First-principles data

We ran r²SCAN on a neutral N interstitial in LaY3Te4 (Cmmm) (48-atom cell, from the pure elements) and found that its energy of formation is -2.45 eV.